{"formula": "F atom loss from gaseous GeFBr to form GeBr", "xc": "PBE0-D3(BJ)//ωB97X-D3(BJ)", "remark": "not checked against measurements", "bond dissociation energy (BDE) at 0 K [eV]": 5.24}
{"formula": "dissociation of gaseous TiI into Ti and I atoms", "xc": "ωB97M-V//ωB97X-D3(BJ)", "remark": "not checked against measurements; includes a large, rough spin-orbit shift; a ground state's spin is unsure", "bond dissociation energy (BDE) at 0 K [eV]": 2.84}
{"formula": "gas-phase dissociation MoMeF → MoMe + F", "xc": "B2GP-PLYP-D3(BJ)//ωB97X-D3(BJ)", "remark": "not checked against measurements", "bond dissociation energy (BDE) at 0 K [eV]": 5.17}
{"formula": "the gas-phase dissociation Co(NH2)(chd) → Co(NH2) + chd", "case": "chd: 1,3-cyclohexadiene", "xc": "PBE0-D3(BJ)//ωB97X-D3(BJ)", "remark": "not checked against measurements; a ground state's spin is unsure", "bond dissociation energy (BDE) at 0 K [eV]": 1.92}
{"formula": "reaction Sn(O₂CH)₂(g) → Sn(O₂CH)(g) + O₂CH(g)", "xc": "B2GP-PLYP-D3(BJ)//ωB97X-D3(BJ)", "remark": "not checked against measurements", "bond dissociation energy (BDE) at 0 K [eV]": 4.41}
{"formula": "gas-phase dissociation 1-C4F8 → CF2CFCF2 + CF3", "case": "parent molecule: octafluoro-1-butene", "xc": "ωB97M-V//ωB97X-D3(BJ)", "remark": "not checked against measurements", "bond dissociation energy (BDE) at 0 K [eV]": 3.74}
{"formula": "gas-phase dissociation GeMe2(OMe) → GeMe(OMe) + CH3", "xc": "B2GP-PLYP-D3(BJ)//ωB97X-D3(BJ)", "remark": "not checked against measurements", "bond dissociation energy (BDE) at 0 K [eV]": 1.50}
{"formula": "Cl atom loss from gaseous WF₂Cl₃ to form WF₂Cl₂", "xc": "PBE0-D3(BJ)//ωB97X-D3(BJ)", "remark": "not checked against measurements", "bond dissociation energy (BDE) at 0 K [eV]": 3.39}
{"formula": "gas-phase dissociation RhCp(CNMe) → Rh(CNMe) + Cp", "case": "CNMe: methyl isocyanide", "xc": "r2SCAN-D4//ωB97X-D3(BJ)", "remark": "not checked against measurements; a ground state's spin is unsure", "bond dissociation energy (BDE) at 0 K [eV]": 3.06}
{"formula": "F atom loss from gaseous Mo(CF₃)F₅ to form Mo(CF₃)F₄", "xc": "ωB97M-V//ωB97X-D3(BJ)", "remark": "not checked against measurements", "bond dissociation energy (BDE) at 0 K [eV]": 3.33}
{"formula": "the gas-phase dissociation SnH3Cl → SnH2Cl + H", "xc": "r2SCAN-D4//ωB97X-D3(BJ)", "remark": "not checked against measurements", "bond dissociation energy (BDE) at 0 K [eV]": 3.02}
{"formula": "the gas-phase dissociation ReO2F2 → ReOF2 + O", "xc": "B2GP-PLYP-D3(BJ)//ωB97X-D3(BJ)", "remark": "not checked against measurements", "bond dissociation energy (BDE) at 0 K [eV]": 5.82}
{"formula": "dissociation of gaseous GaBr into Ga and Br atoms", "xc": "B2GP-PLYP-D3(BJ)//ωB97X-D3(BJ)", "remark": "not checked against measurements", "bond dissociation energy (BDE) at 0 K [eV]": 4.19}
{"formula": "gas-phase dissociation Sn(tBu)(NMe2) → Sn(tBu) + NMe2", "xc": "ωB97M-V//ωB97X-D3(BJ)", "remark": "not checked against measurements", "bond dissociation energy (BDE) at 0 K [eV]": 2.62}
{"formula": "gas-phase dissociation HfF4(thf) → HfF3(thf) + F", "case": "thf: tetrahydrofuran", "xc": "r2SCAN-D4//ωB97X-D3(BJ)", "remark": "not checked against measurements", "bond dissociation energy (BDE) at 0 K [eV]": 6.98}
{"formula": "gas-phase dissociation Si(NH2)(NMe2) → Si(NH2) + NMe2", "xc": "CCSD(T)//ωB97X-D3(BJ)", "remark": "not checked against measurements", "bond dissociation energy (BDE) at 0 K [eV]": 3.79}
{"formula": "F atom loss from gaseous WOF₂ to form WOF", "xc": "r2SCAN-D4//ωB97X-D3(BJ)", "remark": "not checked against measurements", "bond dissociation energy (BDE) at 0 K [eV]": 6.11}
{"formula": "gas-phase dissociation Ga(MeCp)Me → Ga(MeCp) + CH3", "xc": "B2GP-PLYP-D3(BJ)//ωB97X-D3(BJ)", "remark": "not checked against measurements", "bond dissociation energy (BDE) at 0 K [eV]": 0.27}
{"formula": "the gas-phase dissociation Ta(NtBu)(NEtMe)2 → Ta(NEtMe)2 + NtBu", "xc": "PBE0-D3(BJ)//ωB97X-D3(BJ)", "remark": "not checked against measurements", "bond dissociation energy (BDE) at 0 K [eV]": 5.85}
{"formula": "reaction Ru(NH₂)₂(g) → Ru(NH₂)(g) + NH₂(g)", "xc": "r2SCAN-D4//ωB97X-D3(BJ)", "remark": "not checked against measurements; a ground state's spin is unsure", "bond dissociation energy (BDE) at 0 K [eV]": 3.20}
{"formula": "the gas-phase dissociation Ta(O)H(OiPr)2 → Ta(O)H(OiPr) + OiPr", "xc": "ωB97M-V//ωB97X-D3(BJ)", "remark": "not checked against measurements", "bond dissociation energy (BDE) at 0 K [eV]": 5.43}
{"formula": "Br atom loss from gaseous SiBr₄ to form SiBr₃", "xc": "ωB97M-V//ωB97X-D3(BJ)", "remark": "not checked against measurements", "bond dissociation energy (BDE) at 0 K [eV]": 3.75}
{"formula": "gas-phase dissociation GaMe(SiMe3) → GaMe + SiMe3", "xc": "B2GP-PLYP-D3(BJ)//ωB97X-D3(BJ)", "remark": "not checked against measurements", "bond dissociation energy (BDE) at 0 K [eV]": 1.27}
{"formula": "the gas-phase dissociation CF3CF2CH3 → CH3CF2 + CF3", "case": "parent molecule: 1,1,1,2,2-pentafluoropropane", "xc": "PBE0-D3(BJ)//ωB97X-D3(BJ)", "remark": "not checked against measurements", "bond dissociation energy (BDE) at 0 K [eV]": 3.84}